the aqueous cleavage of the In-N bond of InF2(H2O)-NHIn(OH)2(H2O) (a cluster model of InN) by water, 3 further explicit waters, in pure water, hydrolysis by r2SCAN-D4/SMD//B3LYP-D4 (remark: this method missed its lab check; the metal has fewer neighbors than in many solids, so may react far more easily than its film; the metal may hold too few waters; ωB97M-V's barriers on metals are below measured ones; forms with a further bridge, which can be much lower, were left out) -> ΔG‡ at 25 °C (maximum rise in G from the reactants or any prior minimum) 62.9 kJ mol⁻¹, lg(k/s⁻¹) per bond from Eyring theory in pure H2O at 25 °C 1.8
aqueous-phase hydrolysis of the Si-O linkage by H₃O⁺ in the Si(OH)₃-OSi(OH)₂F cluster representing SiO₂, 3 additional explicit water molecules, 1 M etchant, associative mechanism by ωB97M-V/C-PCM//B3LYP-D4 (remark: this method missed its lab check; a structure keeps a stray imaginary mode; probably too high, as the hydronium must stay beside the bond) -> ΔG‡ at 25 °C (maximum rise in G from the reactants or any prior minimum) 93.1 kJ mol⁻¹, decadic logarithm of the Eyring–Polanyi rate per bond in s⁻¹ at 25 °C with etchant at 1 mol dm⁻³ -3.5
acidic H₃O⁺-promoted hydrolysis of GeH₂(OH)-GeH₃ in water breaking the Ge-Ge bond (cluster model of Ge), direct mechanism with no adduct intermediate, 3 additional explicit waters, etchant concentration 1 mol/L by ωB97M-V/C-PCM//B3LYP-D4 (remark: this method missed its lab check; probably too high, as the hydronium must stay beside the bond; ωB97M-V's barriers for Ge and SiGe are far above those from measured etch rates) -> ΔG‡ at 25 °C (maximum rise in G from the reactants or any prior minimum) 199.1 kJ mol⁻¹, decadic logarithm of the Eyring–Polanyi rate per bond in s⁻¹ at 25 °C with etchant at 1 mol dm⁻³ -22.1
Si-N bond breaking by acid hydrolysis (H₃O⁺ in water, Si3N4 cluster model Si(NH₂)₂(OH)-NHSiH₃), 1 further explicit water, etchant at 1 mol/L, associative path by LC-ωPBE-D3(BJ)/SMD//B3LYP-D4 (remark: this method missed its lab check; probably overstates the barrier, as another protonated group would leave first; with so few waters the barrier may be far off; ωB97M-V's Si-N barriers are far below those from measured etch rates) -> ΔG‡ at 25 °C (maximum rise in G from the reactants or any prior minimum) 92.4 kJ mol⁻¹, decadic logarithm of the Eyring–Polanyi rate per bond in s⁻¹ at 25 °C with etchant at 1 mol dm⁻³ -3.4
Si–Si bond rupture in aqueous medium with HF as the etching species (silicon represented by the cluster Si(SiH₃)(OH)₂–SiH₃), associative alternative to the lowest reaction path identified, at 1 M etchant with 4 more explicit waters by LC-ωPBE-D3(BJ)/SMD//B3LYP-D4 (remark: this method missed its lab check) -> ΔG‡ at 25 °C (maximum rise in G from the reactants or any prior minimum) 91.6 kJ mol⁻¹
the aqueous cleavage of the Si-N bond of Si(OSi(OH)3)(OH)2-NHSiH3 (a cluster model of nitride with silica on it) by H2F3⁻, 3 further explicit waters, etchant at 1 mol/L, associative path by ωB97M-V/SMD//B3LYP-D4 (remark: this method missed its lab check; ωB97M-V's Si-N barriers are far below those from measured etch rates) -> ΔG‡ at 25 °C (maximum rise in G from the reactants or any prior minimum) 33.9 kJ mol⁻¹, decadic logarithm of the Eyring–Polanyi rate per bond in s⁻¹ at 25 °C with etchant at 1 mol dm⁻³ 6.9, log10 of the dilute-limit bimolecular TST rate constant per bond in M⁻¹ s⁻¹ at 25 °C 6.9
OH⁻-induced rupture of the Si–Si bond in the model silicon cluster SiH₃-SiH₃ in water, 1 further explicit water, etchant at 1 mol/L, associative path by ωB97M-V/C-PCM//B3LYP-D4 (remark: this method missed its lab check; with so few waters the barrier may be far off) -> ΔG‡ at 25 °C (maximum rise in G from the reactants or any prior minimum) 30.5 kJ mol⁻¹, decadic logarithm of the Eyring–Polanyi rate per bond in s⁻¹ at 25 °C with etchant at 1 mol dm⁻³ 7.5
Si-H bond oxidation by H₂SO₅ in aqueous solution (Si cluster model Si(SiH₃)(OH)₂-H), stepwise oxidation mechanism, with 3 additional explicit waters, etchant as a preformed complex at 1 M by ωB97M-V/SMD//B3LYP-D4 (remark: this method missed its lab check) -> ΔG‡ at 25 °C (maximum rise in G from the reactants or any prior minimum) 96.8 kJ mol⁻¹, per-bond log10 TST rate (rate in s⁻¹) for 1 M preassociated etchant at T = 25 °C -4.2
the aqueous cleavage of the Al-O bond of AlF2(H2O)-OAl(OH)2(H2O) (a cluster model of Al2O3) by acid hydrolysis with H3O⁺, 3 further explicit waters, etchant at 1 mol/L, hydrolysis by LC-ωPBE-D3(BJ)/SMD//B3LYP-D4 (remark: this method missed its lab check; the metal has fewer neighbors than in many solids, so may react far more easily than its film; the metal may hold too few waters; ωB97M-V's barriers on metals are below measured ones; forms with a further bridge, which can be much lower, were left out) -> ΔG‡ at 25 °C (maximum rise in G from the reactants or any prior minimum) 37.8 kJ mol⁻¹, decadic logarithm of the Eyring–Polanyi rate per bond in s⁻¹ at 25 °C with etchant at 1 mol dm⁻³ 6.2
Al–As bond cleavage in Al(OH)₂(H₂O)-AsH₂ (a cluster model of AlAs) by HCl in aqueous solution, 3 extra explicit H2O, [preassociated etchant] = 1 M, direct route, no adduct by PBE0-D3(BJ)/SMD//B3LYP-D4 (remark: this method missed its lab check; the metal has fewer neighbors than in many solids, so may react far more easily than its film; the metal may hold too few waters; ωB97M-V's barriers on metals are below measured ones) -> largest free energy barrier at 25 °C measured from the reactants or any preceding on- or off-pathway minimum 44.5 kJ mol⁻¹, per-bond log10 TST rate (rate in s⁻¹) for 1 M preassociated etchant at T = 25 °C 5.0
Si-O bond breaking by F⁻(aq) in SiO₂ modeled as a SiF₃-OSiH₃ cluster, no explicit water beyond the model, etchant concentration 1 mol·L⁻¹, associative mechanism by LC-ωPBE-D3(BJ)/SMD//B3LYP-D4 (remark: this method missed its lab check; rough, as its top isn't a saddle; with so few waters the barrier may be far off) -> ΔG‡ at 25 °C (maximum rise in G from the reactants or any prior minimum) 154.6 kJ mol⁻¹, decadic logarithm of the Eyring–Polanyi rate per bond in s⁻¹ at 25 °C with etchant at 1 mol dm⁻³ -14.3
aqueous cleavage of the Si-O bond of Si(CH₃)₂-O in the ring Si(CH₃)₂O(SiH₂O) (a cluster model of a low-k organosilicate) by H₃PO₄, 3 additional explicit water molecules, 1 M etchant, associative mechanism by PBE0-D3(BJ)/SMD//B3LYP-D4 (remark: this method missed its lab check) -> ΔG‡ at 25 °C (maximum rise in G from the reactants or any prior minimum) 51.5 kJ mol⁻¹, decadic logarithm of the Eyring–Polanyi rate per bond in s⁻¹ at 25 °C with etchant at 1 mol dm⁻³ 3.8
cleavage of Hf-O in Hf(OH)₃-OTi(OH)₃ (cluster model for doped/mixed HfO₂) by HCl, in water, 3 additional H2O treated explicitly, pre-associated etchant at 1 mol dm⁻³, initial addition of the new group to the metal as an alternative to the lowest route found by PBE0-D3(BJ)/SMD//B3LYP-D4 (remark: this method missed its lab check; the metal has fewer neighbors than in many solids, so may react far more easily than its film; the metal may hold too few waters; ωB97M-V's barriers on metals are below measured ones; forms with a further bridge, which can be much lower, were left out) -> ΔG‡ at 25 °C (maximum rise in G from the reactants or any prior minimum) 78.4 kJ mol⁻¹
the aqueous cleavage of the Si-N bond of SiF3-N(SiH3)2 (a cluster model of silicon nitride) by HF2⁻, 6 further explicit waters, etchant at 1 mol/L, associative path by LC-ωPBE-D3(BJ)/SMD//B3LYP-D4 (remark: this method missed its lab check; rough, as its top isn't a saddle; ωB97M-V's Si-N barriers are far below those from measured etch rates) -> ΔG‡ at 25 °C (maximum rise in G from the reactants or any prior minimum) 39.0 kJ mol⁻¹, decadic logarithm of the Eyring–Polanyi rate per bond in s⁻¹ at 25 °C with etchant at 1 mol dm⁻³ 6.0
the aqueous oxidation of the Si-As bond of SiF3-AsH2 (a cluster model of arsenic-doped silicon) by HO2⁻, 3 further explicit waters, etchant at 1 mol/L, an alternative to the lowest path found, multistep oxidation by PBE0-D3(BJ)/SMD//B3LYP-D4 (remark: this method missed its lab check; rough, as a constrained structure stands in for a saddle) -> ΔG‡ at 25 °C (maximum rise in G from the reactants or any prior minimum) 61.5 kJ mol⁻¹
Si-N bond breaking by F⁻(aq) in SiBN modeled as a SiF₃-NHBH₂ cluster, 3 additional explicit water molecules, 1 M etchant, associative mechanism by ωB97M-V/C-PCM//B3LYP-D4 (remark: this method missed its lab check; ωB97M-V's Si-N barriers are far below those from measured etch rates) -> ΔG‡ at 25 °C (maximum rise in G from the reactants or any prior minimum) 78.1 kJ mol⁻¹, decadic logarithm of the Eyring–Polanyi rate per bond in s⁻¹ at 25 °C with etchant at 1 mol dm⁻³ -0.9
the aqueous cleavage of the Sc-N bond of ScF2(H2O)-NHSc(OH)2(H2O) (a cluster model of ScN) by F⁻, 3 further explicit waters, etchant at 1 mol/L, a path on which the metal first binds the new group by PBE0-D3(BJ)/SMD//B3LYP-D4 (remark: this method missed its lab check; the metal has fewer neighbors than in many solids, so may react far more easily than its film; the metal may hold too few waters; ωB97M-V's barriers on metals are below measured ones; forms with a further bridge, which can be much lower, were left out) -> ΔG‡ at 25 °C (maximum rise in G from the reactants or any prior minimum) 52.0 kJ mol⁻¹, decadic logarithm of the Eyring–Polanyi rate per bond in s⁻¹ at 25 °C with etchant at 1 mol dm⁻³ 3.7
Si–N bond cleavage by aqueous OH⁻ in the silicon nitride cluster model SiF₃-NHSiH₃, 6 additional explicit water molecules, 1 M etchant, associative mechanism by ωB97M-V/C-PCM//B3LYP-D4 (remark: this method missed its lab check; ωB97M-V's Si-N barriers are far below those from measured etch rates) -> ΔG‡ at 25 °C (maximum rise in G from the reactants or any prior minimum) 62.4 kJ mol⁻¹, decadic logarithm of the Eyring–Polanyi rate per bond in s⁻¹ at 25 °C with etchant at 1 mol dm⁻³ 1.9
corner-site SiH-Si bond of a Si10 cluster model of H-terminated Si(111), oxidized in water by a H₂O₂ + NH₃ mixture, stepwise oxidation mechanism, with 3 additional explicit waters, etchant as a preformed complex at 1 M by PBE0-D3(BJ)/SMD//B3LYP-D4 (remark: this method missed its lab check) -> ΔG‡ at 25 °C (maximum rise in G from the reactants or any prior minimum) 67.9 kJ mol⁻¹, per-bond log10 TST rate (rate in s⁻¹) for 1 M preassociated etchant at T = 25 °C 0.9
the aqueous cleavage of the Nb-O bond of NbO(OH)2-ONbO(OH)2 (a cluster model of Nb2O5) by H2O2 (keeping its O-O bond), 3 further explicit waters, etchant at 1 mol/L, an alternative to the lowest path found, a path on which the metal first binds the new group by ωB97M-V/C-PCM//B3LYP-D4 (remark: this method missed its lab check; the metal has fewer neighbors than in many solids, so may react far more easily than its film; the metal may hold too few waters; ωB97M-V's barriers on metals are below measured ones; forms with a further bridge, which can be much lower, were left out) -> ΔG‡ at 25 °C (maximum rise in G from the reactants or any prior minimum) 63.0 kJ mol⁻¹
aqueous-phase hydrolysis of the Mo-O linkage by H₃O⁺ in the MoO₂(OH)-OMoO₂OH cluster representing MoO₃, explicit solvation by 3 extra waters, 1 molar etchant, hydrolytic mechanism by r2SCAN-D4/SMD//B3LYP-D4 (remark: this method missed its lab check; the metal has fewer neighbors than in many solids, so may react far more easily than its film; the metal may hold too few waters; ωB97M-V's barriers on metals are below measured ones; forms with a further bridge, which can be much lower, were left out) -> ΔG‡ at 25 °C (maximum rise in G from the reactants or any prior minimum) 54.8 kJ mol⁻¹, decadic logarithm of the Eyring–Polanyi rate per bond in s⁻¹ at 25 °C with etchant at 1 mol dm⁻³ 3.2
rupture of the Si–N linkage of the SiF₂-NH moiety in a ring-shaped silicon nitride model cluster, SiF₂NH(SiH₂NH), by HF in water, associative alternative to the lowest reaction path identified, at 1 M etchant with 3 more explicit waters by ωB97M-V/C-PCM//B3LYP-D4 (remark: this method missed its lab check; ωB97M-V's Si-N barriers are far below those from measured etch rates) -> ΔG‡ at 25 °C (maximum rise in G from the reactants or any prior minimum) 42.0 kJ mol⁻¹
Si–O bond cleavage in Si(OH)₃-OSi(OSiH₃)₃ (a cluster model of SiO₂) by HF together with H₃O⁺ in aqueous solution, microsolvated by 3 additional H2O, c(preassociated etchant) = 1 mol/L, competing associative path, not the lowest path found by ωB97M-V/C-PCM//B3LYP-D4 (remark: this method missed its lab check) -> ΔG‡ at 25 °C (maximum rise in G from the reactants or any prior minimum) 69.8 kJ mol⁻¹
the aqueous cleavage of the Si-C bond of SiF3-CH=CH2 (a cluster model of a low-k film, as made or after a plasma) by HF2⁻, 3 further explicit waters, etchant at 1 mol/L, associative path by LC-ωPBE-D3(BJ)/SMD//B3LYP-D4 (remark: this method missed its lab check) -> ΔG‡ at 25 °C (maximum rise in G from the reactants or any prior minimum) 86.9 kJ mol⁻¹, decadic logarithm of the Eyring–Polanyi rate per bond in s⁻¹ at 25 °C with etchant at 1 mol dm⁻³ -2.4